First-principles data

* reaction Al(dmap)(CH3)2* → Al(CH3)2* + dmap* on Ni(111), dmap: 1-dimethylamino-2-propoxide: harmonic transition-state theory on RPBE//rev-vdW-DF2 (remark: a pose with a barely broken bond is lower; only an estimate, as no saddle converged; further bonds break past the saddle; the reactant is unbound in this method, so this means little) base-10 logarithm of the forward reaction rate constant in s⁻¹ at 200 °C -5.1, base-10 logarithm of the forward reaction rate constant in s⁻¹ at 300 °C -2.0, base-10 logarithm of the forward reaction rate constant in s⁻¹ at 400 °C 0.1
* bare Rh(111), ordered monolayer of the phosphonic acid C8H19O3P (R-PO(OH)2 → RPO3* + H2, R = octyl), 4.02 molecules per nm², 1 per cell: rev-vdW-DF2 (remark: this kind of calculation missed its lab check) film thickness from the topmost atom of the uncoated substrate to the topmost atom of the monolayer, ignoring hydrogen 10.5 Å